Task: estimate the LDA + Landauer transport result for Co substituting for Ru at the Σ3 (111)[1-10] symmetric tilt grain boundary in CsCl-type RuAl (1.62 solute atoms per nm²) (remark: the same calculation in r2SCAN missed its lab check on pure metals' clean boundaries; the functionals differ widely on the added resistance; what a magnetic solute adds depends strongly on the functional; the functionals differ on the solute's moment; may not be converged; its magnetic state is unsure).
Answer: specific resistance of one spin channel alone (spin up) 2.63 fΩ m² and specific resistance of one spin channel alone (spin down) 2.63 fΩ m²

Q: What does PBEsol + Landauer transport give for the B20 CoSi(001) / 15.6 O atoms per nm² / B20 CoSi(001) junction (listed from the bottom up, close-packed rows parallel) (remark: the same calculation in r2SCAN missed its lab check on sharp joins of pure metals; an idealized interface; sensitive to the cell, as the crystal has few channels; may not be converged; its magnetic state is unsure; a lower structure may exist)?
A: The specific resistance of one spin channel alone (spin up) is 192 fΩ m² and the specific resistance of one spin channel alone (spin down) is 284 fΩ m².

Q: What does PBEsol + Landauer transport give for the (22-41)[1-100] symmetric tilt grain boundary in hcp Ti (remark: the same calculation in r2SCAN missed its lab check; its magnetic state is unsure)?
A: The specific resistance of one spin channel alone (spin up) is 1.81 fΩ m² and the specific resistance of one spin channel alone (spin down) is 1.81 fΩ m².

Task: estimate the r2SCAN + Landauer transport result for Mo at the Σ5 (310)[001] symmetric tilt grain boundary in fcc Cu (substituting for Cu, 1.24 solute atoms per nm²) (remark: this method missed its lab check on pure metals' clean boundaries; what a magnetic solute adds depends strongly on the functional; the functionals differ on the solute's moment; may not be converged).
Answer: specific resistance of one spin channel alone (spin up) 0.772 fΩ m² and specific resistance of one spin channel alone (spin down) 0.730 fΩ m²

Q: What does r2SCAN + Landauer transport give for Mn in fcc Ir (at the Σ7 (321)[$\bar{1}$11] STGB) (substituting for Ir, 3.62 solute atoms per nm²) (remark: this method missed its lab check on pure metals' clean boundaries; what a magnetic solute adds depends strongly on the functional; may not be converged)?
A: The specific resistance of one spin channel alone (spin up) is 1.75 fΩ m² and the specific resistance of one spin channel alone (spin down) is 1.91 fΩ m².

Q: What does LDA + Landauer transport give for the bcc W Σ9 (114)[1$\bar{1}$0] symmetrical tilt grain boundary containing Co (substituting for W, 4.69 solute atoms per nm²) (remark: the same calculation in r2SCAN missed its lab check on pure metals' clean boundaries; what a magnetic solute adds depends strongly on the functional; the functionals differ on the solute's moment; may not be converged; its magnetic state is unsure)?
A: The specific resistance of one spin channel alone (spin up) is 3.10 fΩ m² and the specific resistance of one spin channel alone (spin down) is 3.10 fΩ m².

Q: What does LDA + Landauer transport give for the Co-decorated (10$\bar{1}$3)[1$\bar{2}$10] symmetric tilt grain boundary in hcp Ru (substituting for Ru, 1.5 solute atoms per nm²) (remark: the same calculation in r2SCAN missed its lab check on pure metals' clean boundaries; the functionals differ widely on the added resistance; what a magnetic solute adds depends strongly on the functional; the functionals differ on the solute's moment; may not be converged; its magnetic state is unsure)?
A: The specific resistance of one spin channel alone (spin up) is 0.646 fΩ m² and the specific resistance of one spin channel alone (spin down) is 0.646 fΩ m².

Q: What does PBEsol + Landauer transport give for Co solute at the fcc Rh Σ5 (001) twist boundary (substituting for Rh, 1.38 solute atoms per nm²) (remark: the same calculation in r2SCAN missed its lab check on pure metals' clean boundaries; what a magnetic solute adds depends strongly on the functional; may not be converged)?
A: The specific resistance of one spin channel alone (spin up) is 0.903 fΩ m² and the specific resistance of one spin channel alone (spin down) is 0.862 fΩ m².

Task: estimate the LDA + Landauer transport result for NiAl (CsCl structure) Σ3 (111)[1$\bar{1}$0] STGB containing Co substituted for Al (3.52 solute atoms per nm²) (remark: the same calculation in r2SCAN missed its lab check on pure metals' clean boundaries; what a magnetic solute adds depends strongly on the functional; may not be converged).
Answer: specific resistance of one spin channel alone (spin up) 1.99 fΩ m² and specific resistance of one spin channel alone (spin down) 2.84 fΩ m²

Task: estimate the LDA + Landauer transport result for Ti_Al substitution at the Σ5 (310)[001] STGB in Cu3Au-type Al$_{3}$Sc (0.95 solute atoms per nm²) (remark: the same calculation in r2SCAN missed its lab check on pure metals' clean boundaries; what a magnetic solute adds depends strongly on the functional; the functionals differ on the solute's moment; may not be converged; its magnetic state is unsure).
Answer: specific resistance of one spin channel alone (spin up) 3.76 fΩ m² and specific resistance of one spin channel alone (spin down) 3.76 fΩ m²

Q: What does r2SCAN + Landauer transport give for the Σ17 (410)[001] symmetric tilt grain boundary in rock-salt ZrN (remark: this method missed its lab check on pure metals' clean boundaries; its magnetic state is unsure; may not be converged)?
A: The specific resistance of one spin channel alone (spin up) is 2.47 fΩ m² and the specific resistance of one spin channel alone (spin down) is 2.47 fΩ m².

Q: What does PBEsol + Landauer transport give for the bcc Mo(110) / 9 atomic planes of O-terminated monoclinic MoO2(010) / bcc Mo(110) junction (listed from the bottom up, matched at 12:3:12 surface cells, strained by up to 2.8%, each crystal's close-packed rows turned from the last one's by 12° then 12°) (remark: the same calculation in r2SCAN missed its lab check on sharp joins of pure metals; an idealized interface; a layer is distorted or partly rebuilt; its magnetic state is unsure; a lower structure may exist)?
A: The specific resistance of one spin channel alone (spin up) is 7.27 fΩ m² and the specific resistance of one spin channel alone (spin down) is 7.27 fΩ m².